Computed values

When Cu2In3Sn (Fmm2) is calculated with r²SCAN, from the optical spectrum, the conduction-electron plasma energy is 7.57 eV.

We ran r²SCAN, from the optical spectrum on MgZr2N3 (I41/amd) and found that its conduction-electron plasma energy is 4.85 eV.

When Cu3AlS4 (I-42m) is calculated with r²SCAN, from the optical spectrum, the conduction-electron plasma energy is 3.25 eV.

When ScZrN2 (P63/mmc) (wavelength: 633, thickness: 10) is calculated with PBEsol, from the optical spectrum, the conduction-electron plasma energy is 4.24 eV.

We ran r²SCAN, from the optical spectrum on La2Ag2NiO4 (P4/mmm) and found that its conduction-electron plasma energy is 3.21 eV.

We ran r²SCAN, from the optical spectrum on FeAlGe (I4mm) and found that its conduction-electron plasma energy is 3.12 eV.

We ran r²SCAN, from the optical spectrum on NaBi3 (Cmmm) and found that its conduction-electron plasma energy is 3.64 eV.

When LaZnO (R-3m) is calculated with r²SCAN, from the optical spectrum, the conduction-electron plasma energy is 3.64 eV.